Compound, Space group, Case, Functional, Result
YAlN₂, P3m1, "under biaxial strain of -2.4% in the (0001) plane, other dimensions fixed", DFT (PBEsol), nearest-neighbor distance averaged over all atoms 1.976 Å; shortest center-to-vertex distance in the Al coordination polyhedron 1.853 Å; maximum first-shell Al–neighbour separation r_max 2.003 Å
Mg₃Cu₃As₄, P4̄3m, "under biaxial strain of +3% in the (001) plane, other dimensions fixed", DFT (PBE), nearest-neighbor distance averaged over all atoms 2.575 Å; shortest center-to-vertex distance in the Mg coordination polyhedron 2.737 Å; maximum first-shell Mg–neighbour separation r_max 3.034 Å
NaGe₂, P3̄m1, lattice parameters set to SrGe₂ values, DFT (PBE), "nearest-neighbor distance averaged over all atoms 2.787 Å; ⟨dNN⟩ (Na site, 6-fold coordination) 3.232 Å"
LiGaS₂ (lithium gallium sulfide), Pmmm, lattice parameters set to LiAlS₂ values, DFT (PBEsol), "nearest-neighbor distance averaged over all atoms 2.377 Å; ⟨dNN⟩ (Ga site, 4-fold coordination) 2.319 Å"
NaMnP, P4/nmm, "under biaxial strain of -1.5% in the (100) plane, other dimensions fixed", DFT (PBEsol), nearest-neighbor distance averaged over all atoms 2.456 Å; shortest center-to-vertex distance in the Na coordination polyhedron 2.850 Å; maximum first-shell Na–neighbour separation r_max 3.255 Å
KI (potassium iodide), -, isolated sheet, DFT (PBEsol), "nearest-neighbor distance averaged over all atoms 3.454 Å; vertical height h between the lowest and highest atoms 3.632 Å; a 4.879 Å; ⟨dNN⟩ (K site, 5-fold coordination) 3.458 Å"
MnCrGa₂, Fm3̄m, strained +1.5% in shear between [110] and [001], DFT-LDA, nearest-neighbor distance averaged over all atoms 2.509 Å; shortest center-to-vertex distance in the Cr coordination polyhedron 2.511 Å; maximum first-shell Cr–neighbour separation r_max 2.544 Å
NbW4MoC6, P-6m2, "-3% biaxial strain in the (0001) plane, other dimensions held", DFT (PBEsol), nearest-neighbor distance averaged over all atoms 2.149 Å; shortest center-to-vertex distance in the W coordination polyhedron 2.129 Å; maximum first-shell W–neighbour separation r_max 2.171 Å
Pt₂Si₃, P6₃/mmc, "under biaxial strain of -2.25% in the (0001) plane, other dimensions fixed", DFT (PBE), nearest-neighbor distance averaged over all atoms 2.441 Å; shortest center-to-vertex distance in the Pt coordination polyhedron 2.400 Å; maximum first-shell Pt–neighbour separation r_max 2.713 Å
Co₉Ag, Amm2, lattice parameters set to Co₉Cu values, DFT (PBE), "nearest-neighbor distance averaged over all atoms 2.405 Å; ⟨dNN⟩ (Ag site, 12-fold coordination) 2.549 Å"
WReS4, P-6m2, on the lattice of TiReS4, rev-vdW-DF2, "nearest-neighbor distance averaged over all atoms 2.417 Å; ⟨dNN⟩ (W site, 6-fold coordination) 2.438 Å"
GeSb₂S₄, R3m, lattice parameters set to GeSb₂Se₄ values, rVV10, nearest-neighbor distance averaged over all atoms 2.738 Å; avg. 1NN shell distance (S site) 2.817 Å
Pb₆HgZnS₈, P2/m, lattice parameters set to Pb₆HgZnSe₈ values, DFT (PBE), nearest-neighbor distance averaged over all atoms 2.696 Å; avg. 1NN shell distance (S site) 2.986 Å
Pb₃HfNb₂O₉, P4/mmm, lattice parameters set to Pb₃HfTi₂O₉ values, DFT (PBE), "nearest-neighbor distance averaged over all atoms 2.174 Å; ⟨dNN⟩ (Nb site, 6-fold coordination) 2.012 Å"
BaSrW₂O₈, I4̄, "under biaxial strain of +2.25% in the (001) plane, other dimensions fixed", DFT (PBEsol), nearest-neighbor distance averaged over all atoms 1.942 Å; shortest center-to-vertex distance in the O coordination polyhedron 1.797 Å; maximum first-shell O–neighbour separation r_max 1.800 Å
InSn₂NbO₆, P4/mmm, lattice parameters set to InPb₂NbO₆ values, DFT (PBEsol), "nearest-neighbor distance averaged over all atoms 2.149 Å; ⟨dNN⟩ (Sn site, 12-fold coordination) 2.907 Å"